Computed values

Calculations on Si on N's site in β-Si3N4 (P63/m) (in its lowest form at each charge) with DD-r2SCAN (remark: not checked against measurements) yield a transition level above valence band (+2/+1) of 0.76 eV, a pressure coefficient of the transition level's height above the valence band (+2/+1) of 5 meV/GPa and a pressure coefficient of the transition level's depth below the conduction band (+2/+1) of 9 meV/GPa.
Calculations on a P dopant on a Se site in monoclinic As₂Se₃ (P2₁/c) (4e site, 2-fold As coordination, ⟨d⟩ = 2.41 Å) with HSE06 (remark: not checked against measurements) yield a transition level above valence band (+1/-1) of 0.98 eV and a transition level below conduction band (+1/-1) of 1.07 eV.
With r2SCAN with HSE06 band edges, we obtain for a Ge dopant on an Y site in YAG (Al₅O₁₂Y₃) (remark: the host's gap may be too narrow; this method missed its lab check) a transition level above valence band (+1/-1) of 3.23 eV and a transition level below conduction band (+1/-1) of 3.02 eV.
Calculations on the Co interstitial in m-HfO₂ with G₀W₀@r2SCAN + r2SCAN relaxation energies (remark: a lower state may be missing; less sure for a partly filled d or f shell; the host's gap may be too narrow; not converged with the cell's size; not checked against measurements) yield a transition level above valence band (0/-1) of 4.78 eV.
Calculations on Ir on Al's site in zinc-blende AlAs (F-43m) with HSE06 (remark: spin-orbit coupling matters here, and is left out; less sure for a partly filled d or f shell; a charge may not be stable) yield a transition level above valence band (+2/+1) of 0.06 eV and a transition level below conduction band (+2/+1) of 2.03 eV.
Calculations on a Pt dopant on a Si site in 4H-CSi (P6₃mc) (at the h site of Si, total magnetic moment 0 μ_B for q = +2 and 1 μ_B for q = +1) with HISS (remark: this method missed its lab check) yield a transition level above valence band (+2/+1) of 0.72 eV and a transition level below conduction band (+2/+1) of 2.96 eV.
With r2SCAN with HSE06 band edges, we obtain for Ru on Y's site in cubic Y2O3 (Ia-3) (on the 8a site with 6 O neighbours at a mean 2.28 Å) (remark: not converged with the cell's size; less sure for a partly filled d or f shell; a charge may not be stable; an unsure finite-size correction; the carriers may be the host's own; the host's gap may be too narrow) a transition level above valence band (+4/+3) of 0.00 eV and a transition level below conduction band (+4/+3) of 5.65 eV.
With G₀W₀@r2SCAN + r2SCAN relaxation energies, we obtain for a Sb dopant on a Hf site in monoclinic ordered Hf₀.₅Zr₀.₅O₂ (P2₁) (alloy with an ordered atomic arrangement) (remark: the host's gap may be too narrow; not converged with the cell's size; not checked against measurements) a transition level above valence band (+1/-1) of 3.24 eV.